DFT results

Crystal, Symmetry, Case, Functional, Remark, Result
V_O near the interface of orthorhombic Hf0.5Zr0.5O2 with its (100) face on amorphous Al2O3, -, "0.0 Å into the amorphous Al2O3 from interface 1, total charge 0, reaction: among the atoms of the O vacancy + H2, a step that breaks Al-H and Al-H and forms Zr-H and Hf-H", HISS + transition-state theory with a kT/h prefactor, "one path at one site in one model; a more direct path may be much lower; a higher saddle may be missing; more than one step, with one saddle converged; the products have a lower arrangement; not checked against measurements", zero-point-corrected log10 of the reverse reaction rate in s⁻¹ at 125 °C 0.6; zero-point-corrected log10 of the reverse reaction rate in s⁻¹ at 400 °C 5.9
clean TiN(100), -, "tetrakis(dimethylamido)zirconium adsorbed on a full inhibitor layer of aniline (bound by aniline → C6H6N* + ½ H2; 4.5 per nm²), less one molecule per cell,, 1.78 nm² supercell, gas pressure 10 Pa", transition-state theory on optB88-vdW//r2SCAN+rVV10, not checked against measurements; with estimated vibrations, "log10 of the equilibrium site occupancy (fraction of sites) by the intact molecule at 250 °C, neglecting reactions -6.4"
hydroxylated wurtzite ZnO(0001) (5.6 bridging OH/nm²), -, "N atom (in C6H18N3Zr; bonded to 2 C and Zr, and to Zn of the surface; one of 2 alike) of the adsorbed product of the step O-H* + Zr(NMe2)4 → O-Zr(NMe2)3* + HNMe2, coverage 0.92 × 10¹⁴ cm⁻²", r2SCAN+rVV10, the slab has an unscreened polarization field; the product may have lower forms, N-C bond distance 1.47 Å; N-Zr bond distance 2.35 Å; N(adsorbate)-Zn(surface) bond distance 2.16 Å; z coordinate relative to the highest non-hydrogen atom of the slab without adsorbate 1.2 Å
oxygen interstitial defect in amorphous In-Ga-Zn oxide of metal composition In:Ga:Zn = 3:2:1, -, "at a site where it rests at charge 0 as a peroxide ion, with O bonded to Ga at 1.91 Å, In at 2.16 Å, and O bonded to Zn at 1.98 Å, Ga at 2.01 Å, Fermi level at the conduction band minimum, against ½O2", HISS, "a learned potential made the glass; not checked against measurements, and a related check on crystals missed; a single hole may be bound too weakly; one site in one model", "E_form, charge state -1 0.07 eV"
Σ29 (520)[001] symmetric tilt grain boundary in fcc Al, -, -, LAK + Landauer transport, the same calculation in r2SCAN missed its lab check, AR 0.376 fΩ m²; R̄ 34.5 %; ballistic Landauer conductance per unit area 0.9172 ×10¹⁵ S/m²
H interstitial near the interfaces of HfO2 on SiO2 on Si(110), -, "1.7 Å into the amorphous SiO2 from interface 4, the lower (110) face of Si against SiO2, bonded to 1 O at charge +1, bonded to 2 Hf at charge -1, Fermi level at the VBM of Si, against H2 molecules", DFT-r2SCAN, one site in one model; not checked against measurements, E_form(q = +1) 0.71 eV
near-interface V_N in a pseudomorphic Al0.25Ga0.75N/GaN(0001) heterostructure, -, "6.2 Å deep in GaN from interface 2, the N-polar (000-1) face of GaN in contact with Al0.25Ga0.75N, 4-fold Ga coordinated", DFT-HSE06, one site in one model, "net spin moment, q = +2 1 Bohr magnetons; minimum Ga–Ga distance across the vacancy (q = +2) 3.51 Å; largest local magnetic moment by Hirshfeld analysis, on Ga, charge state +2 0.15 Bohr magnetons"
4H-silicon carbide, -, "Zn interstitial, 4H phase at 300 K, 1 × 10^20 cm^-3 of defects with charge +2, in the relaxation time approximation, ignoring scattering by free carriers", PBEsol (partly with r2SCAN force constants) + T-matrix and Boltzmann transport, the same calculation in r2SCAN missed its lab check on dopants that give free carriers; the defect's scattering is probably a little low, frequency at which the cumulative κ_L reaches 50% of its total 2.5 THz; phonon MFP at 50% thermal conductivity accumulation 1600 nm
(31-42) twin–matrix interface in TaN (structure type WC), -, -, r2SCAN + Landauer transport, "this method missed its lab check on pure metals' clean boundaries; a lower structure may exist; sensitive to the cell, as the crystal has few channels", AR 115 fΩ m²; R̄ 79.1 %; ballistic Landauer conductance per unit area 0.006900 ×10¹⁵ S/m²
the reaction cyclo[CCCCHCHCH]* → CCHCHCHCC* on Ir(111), -, -, rev-vdW-DF2, -, "length of the breaking C-C bond at the TS 1.95 Å; absolute value of the transition-state imaginary frequency, frozen slab 356 cm-1; Q_ads^TS (Bader, net) -0.56 e; ZPE difference between transition state and initial state -0.08 eV"
gas-phase dissociative electron attachment e⁻ + CoMe(CO)3 → Co(CO)3⁻ + CH3, -, -, r2SCAN-D4//ωB97X-D3(BJ), not checked against measurements; the double hybrid and the other functionals disagree; a ground state's spin is unsure, reaction threshold energy from thermochemistry at 0 K -0.43 eV
Si(CH3)3(N(C(CH3)(NCH3))(CH3)) on Cu(111), -, -, r2SCAN+rVV10//rev-vdW-DF2, the same calculation in rev-vdW-DF2 missed its lab check on binding energies, "harmonic ΔG_ads at 200 °C, 10 Pa 0.23 eV; harmonic ΔG_ads at 300 °C, 10 Pa 0.54 eV; harmonic ΔG_ads at 400 °C, 10 Pa 0.85 eV"
two-atom system of uncharged Rh and W in free space, -, putative electronic ground state, scalar-relativistic r2SCAN, -, energy of the next electron configuration found above the lowest at 0.4 Å separation 0.25 eV; energy of the next electron configuration found above the lowest at 0.45 Å separation 0.49 eV; energy of the next electron configuration found above the lowest at 0.5 Å separation 0.95 eV; energy of the next electron configuration found above the lowest at 0.6 Å separation 0.08 eV; energy of the next electron configuration found above the lowest at 0.7 Å separation 0.30 eV; energy of the next electron configuration found above the lowest at 0.8 Å separation 0.07 eV
gaseous trimethylborane (BMe3), -, "C atom (bonded to 3 H and B; one of 3 alike), isolated molecule", HSE06 ΔSCF on r2SCAN+rVV10 geometries, -, vacuum-referenced C 1s core-level binding energy calibrated against one experimental peak 289.91 eV; C 1s binding energy shift relative to C bonded to 4 H in gas-phase CH4 -0.93 eV
gas-phase reaction TiEt(OMe)3 → Ti(OMe)3 + Et, -, -, r2SCAN-D4//PBE0-D3(BJ), -, BDE at 298 K 220.1 kJ/mol
diffusion of the Mo self-interstitial along the (211) twin boundary in C11b MoSi2, -, -, RPBE, "not checked against measurements; the defect's lowest form includes an antisite, and might come apart; may depend on the cell's width", "ΔE_m ([1-20]) 2.26 eV; ΔE_m ([21-5]) 2.26 eV; lowest-direction migration energy relative to bulk 1.01 eV; migration barrier in the easiest direction minus the bulk's, plus the segregation energy -3.90 eV"
the Σ65 (810)[001] symmetric tilt grain boundary in diamond-cubic Si, -, -, DFT-PBEsol, "from thin grains and few k-points, so it can be tenths of an eV off", calculated band gap E_g 0.55 eV
fluorinated monoclinic HfO2(-111) surface at a F coverage of 18.3 nm⁻², -, "ligand transfer F* + SOCl2 → Cl* + SOFCl, which hands Cl to a top Hf atom (originally bonded to 5 F and 3 O), 1.31 nm² supercell", ωB97M-V//r2SCAN+rVV10, "not checked against measurements; the starting site has a lower form; the surface is metastable, as it has a lower form", "adsorption energy E_ads prior to reaction, with negative values for exothermic adsorption -0.84 eV"
gas-phase dissociative electron attachment e⁻ + Mo(iPr)F5 → MoF5 + iPr⁻, -, -, PBE0-D3(BJ)//ωB97X-D3(BJ), not checked against measurements, reaction threshold energy from thermochemistry at 0 K 1.40 eV
Lu2Au2In, P4/mbm, r2SCAN structure, DFT-r2SCAN, -, "specific Sharvin conductance, (001) plane 0.647 ×10¹⁵ S/m²; specific Sharvin conductance, (100) plane 0.319 ×10¹⁵ S/m²; specific Sharvin conductance, (110) plane 0.306 ×10¹⁵ S/m²; specific Sharvin conductance, (101) plane 0.623 ×10¹⁵ S/m²; specific Sharvin conductance, (111) plane 0.602 ×10¹⁵ S/m²"
gaseous Hf(SH)2, -, name: bis(sulfanyl)hafnium, binary-encounter-Bethe (BEB) theory on Hartree-Fock orbitals with an ωB97M-V threshold, not checked against measurements; Hartree-Fock's electronic state may differ from DFT's, 50 eV total electron ionisation (EI) cross-section 13.1 Å²; 70 eV total electron ionisation (EI) cross-section 13.1 Å²; 100 eV total electron ionisation (EI) cross-section 12.1 Å²; 200 eV total electron ionisation (EI) cross-section 9.02 Å²; 500 eV total electron ionisation (EI) cross-section 5.06 Å²; 1000 eV total electron ionisation (EI) cross-section 3.01 Å²
polar orthorhombic (Pca21) Hf0.5Zr0.5O2, -, "clamped to the polar phase's (001) plane at -1% biaxial strain, in its own lowest orientation, one quasi-random Hf16Zr16O64 cell", r2SCAN+rVV10, -, Bader charge of Hf (average) 2.73 e; Bader charge of Zr (average) 2.69 e; Bader charge of O (average) -1.35 e
"gas-phase ligand-exchange intermediate (reactants CuI + Zn(C2H5)2, products Cu(C2H5) + Zn(C2H5)I)", -, "singlet, both breaking and forming bonds present, off the reaction path", ωB97X-D3(BJ), -, r_Cu–I (bond cleaved in the reaction) 2.43 Å; MBO of the Cu–I bond that breaks in the reaction 0.82; r_Zn–C (bond cleaved in the reaction) 2.21 Å; MBO of the Zn–C bond that breaks in the reaction 0.52; d(Cu–C) for the bond formed by the reaction 2.04 Å; copper-carbon bond order from Mayer analysis for the bond that the reaction forms 0.56
zinc blende Ge0.5Si0.5, -, Si-site Y, DFT-HSE06, -, "closest yttrium–germanium distance, charge state +1 2.70 Å; Δr(Y) from the lattice site, q = +1 1.07 Å; closest yttrium–germanium distance, charge state 0 2.70 Å; Δr(Y) from the lattice site, q = 0 1.04 Å; closest yttrium–germanium distance, charge state -1 2.75 Å; Δr(Y) from the lattice site, q = -1 1.08 Å"
"wurtzite Al0.75Sc0.25N doped with O (6.25% of anion sites), charge-compensated by cation vacancies (2.08% of cation sites)", -, "fully relaxed, single Al35Sc12N45O3 SQS, single domain", DFT-HSE06, not checked against measurements, stiffness matrix element C11 319 GPa; stiffness matrix element C12 144 GPa; stiffness matrix element C13 121 GPa; stiffness matrix element C33 250 GPa; stiffness matrix element C44 102 GPa
an extra Rb atom in amorphous InGaZnO4, -, Fermi level at mid-gap, DD-PBE0 on r2SCAN geometries, not checked against measurements; a learned potential made the glass, q of the most stable charge state 1 e
amorphous InGaZnO4 (cooled at 3 K/ps), -, "Ga atom (bonded to 5 O; 3.36 Å from the defect) at an O vacancy holding one H (charge +1; as H on metal; the missing O was bonded to 3 In; nearest metals In at 2.1 Å, In at 2.1 Å, In at 2.2 Å, Zn at 2.9 Å and Ga at 3.4 Å)", DFT-r2SCAN, such values missed their lab check; a learned potential made the glass, quadrupole interaction constant C_Q of the ⁷¹Ga nucleus -21.2 MHz; electric field gradient asymmetry parameter 0.82
amorphous SiO2 with 4.1 OH/nm², -, "reaction Ru(cymene)(chd) → Ru(cymene)* + chd (with further changes of bonds; Ru(cymene)(chd) = (1,3-cyclohexadiene)(p-cymene)ruthenium), 1.45 nm² supercell, gas pressure 10 Pa", transition-state theory on HSE06-D3(BJ)//r2SCAN+rVV10, r2SCAN+rVV10 missed its lab check on sticking probabilities; a lower path may exist; one patch of a glass that a learned potential made; other bonds change too; the products lie above the transition state; the saddle may be that of another motion; the slab has a lower form; with estimated vibrations, activation energy for reaction out of the adsorbed state from the Arrhenius equation at 250 °C 1.90 eV; log10(k/s⁻¹) from the adsorbed state at 250 °C -6.2; lg of the reactive collision probability at the surface at 250 °C -13.4
single K atom on suspended single-layer 1T-PtSe2 with one V_Se in the top face, -, binding site reached from above the sheet, r2SCAN+rVV10, this method missed its lab check, Δz from the sheet mid-plane (positive upward) 2.70 Å
two-atom system of uncharged Mg and K in free space, -, "spin-polarized (unrestricted), lowest state found", scalar-relativistic r2SCAN, -, N↑ − N↓ at 0.4 Å separation 1; N↑ − N↓ at 0.45 Å separation 3; N↑ − N↓ at 0.5 Å separation 3; N↑ − N↓ at 0.6 Å separation 3; N↑ − N↓ at 0.7 Å separation 1; N↑ − N↓ at 0.8 Å separation 1
bare Ru(0001), -, "reaction Hf(NMe2)4 → C8H23HfN4* + H* (by C-H scission; Hf(NMe2)4 = tetrakis(dimethylamido)hafnium) at a full inhibitor layer of benzotriazole (bound by benzotriazole → C6H5N3*; 1.9 per nm²), 1.57 nm² cell", r2SCAN+rVV10, -, transition-state Bader charge of the reacting Ru atom 0.07 e; transition-state Bader charge of the reacting C atom 0.30 e; transition-state Bader charge of the reacting H atom -0.08 e
the gas-phase dissociative ionization e⁻ + iPr-amd → CH3CHNC(CH3)NCH(CH3)2⁺ + CH3 + 2 e⁻, -, "parent molecule: the neutral radical of the N,N'-diisopropylacetamidinato ligand", ωB97M-V//ωB97X-D3(BJ), not checked against measurements, reaction threshold energy from thermochemistry at 0 K 9.10 eV